First-principles data

Within GGA-PBEsol, La$_{2}$Pt (space group I4/mcm) is found to have a bulk modulus of 58 GPa. Within GFN1-xTB (tight binding), GaAl2As3 (space group Immm) is found to have a bulk modulus of 81 GPa. Within PET-MAD-S 1.6 (machine-learned potential), BaZn$_{2}$Al (space group R$\bar{3}$m) is found to have a bulk modulus of 44 GPa. KMgBiCl$_{6}$ (space group P312) was studied in GGA-PBEsol, where its bulk modulus equals 15 GPa. Within PET-OMat-S (machine-learned potential), Cu$_{2}$CdSnS$_{2}$Te$_{2}$ (space group Fmm2) is found to have a bulk modulus of 51 GPa. Ga$_{2}$BP$_{3}$ (space group P3m1) was studied in PET-OMat-S (machine-learned potential), where its bulk modulus equals 94 GPa. Sr$_{2}$TaNbO$_{7}$ (space group Cm) was studied in GGA-PBEsol, where its bulk modulus equals 86 GPa. Within GGA-PBEsol, Sr$_{8}$BaLaZn$_{2}$ (space group I4/mmm) is found to have a bulk modulus of 16 GPa. InGaAlBAs$_{2}$N$_{2}$ (space group P1) was studied in PET-MAD-S 1.6 (machine-learned potential), where its bulk modulus equals 73 GPa. Within GGA-PBEsol, YSc$_{3}$Al$_{4}$Ge$_{4}$ (space group Cm) is found to have a bulk modulus of 93 GPa. Al4NAs2P (space group P3m1) was studied in HSE, where its bulk modulus equals 93 GPa. TaFe$_{2}$Rh (space group I4/mmm) was studied in MACE-MPA-0 (machine-learned potential), where its bulk modulus equals 180 GPa. NiRh4Al5 (space group P4/m) was studied in MACE-MPA-0 (machine-learned potential) (remark: doubtful: the cell is unstable against strain in DFT), where its bulk modulus equals 194 GPa. Within PET-MAD-S 1.6 (machine-learned potential), Ti2MoCu6 (space group P6/mmm) is found to have a bulk modulus of 144 GPa. Within SevenNet-0 (machine-learned potential), ordered GaP$_{0.25}$As$_{0.25}$Sb$_{0.5}$ (space group Amm2) is found to have a bulk modulus of 48 GPa. Cs$_{2}$SCl$_{4}$Br$_{2}$ (space group I4/mmm) was studied in PET-OMat-S+D3(BJ) (machine-learned potential), where its bulk modulus equals 14 GPa.